r²SCAN run on Ca2Mg (I4/mmm) finished: reflectance trough wavelength = 420 nm, reflectance at the dip = 50 %
r²SCAN run on TiMoSi (Pnma) finished: reflectance trough wavelength = 430 nm, reflectance at the dip = 50 %
r²SCAN run on Ca2AgIn (Fm-3m) finished: reflectance trough wavelength = 580 nm, reflectance at the dip = 29 %
r²SCAN run on HgPtO2 (R-3m) finished: reflectance trough wavelength = 450 nm, reflectance at the dip = 23 %
r²SCAN run on Cu4P (I-42m) finished: reflectance trough wavelength = 700 nm, reflectance at the dip = 49 %
r2SCAN+rVV10 run on La2PdTe (Cmcm) finished: reflectance trough wavelength = 430 nm, reflectance at the dip = 30 %
r²SCAN run on CaPd2 (P63/mmc) finished: reflectance trough wavelength = 480 nm, reflectance at the dip = 50 %
r2SCAN+rVV10 run on BiPdTe (P213) finished: reflectance trough wavelength = 590 nm, reflectance at the dip = 52 %
r²SCAN run on Hf8Pd3Cu (P4/mmm) finished: reflectance trough wavelength = 420 nm, reflectance at the dip = 52 %
r2SCAN+rVV10 run on Ca2SnBi2 (P63/mmc) finished: reflectance trough wavelength = 440 nm, reflectance at the dip = 45 %
r²SCAN run on Nb5Mo4Au (P4/mmm) finished: reflectance trough wavelength = 390 nm, reflectance at the dip = 53 %
r²SCAN run on CaAuAl6 (P4/mmm) finished: reflectance trough wavelength = 650 nm, reflectance at the dip = 52 %
r²SCAN run on ordered Zr0.5Ti0.5Pd2 (Cmcm) finished: reflectance trough wavelength = 560 nm, reflectance at the dip = 49 %
r²SCAN run on Zr6ZnSn2 (P-62m) finished: reflectance trough wavelength = 440 nm, reflectance at the dip = 41 %
r²SCAN run on LaCo3Cu2 (P6/mmm) finished: reflectance trough wavelength = 680 nm, reflectance at the dip = 55 %
r²SCAN run on MgPdSn (Pnma) finished: reflectance trough wavelength = 480 nm, reflectance at the dip = 46 %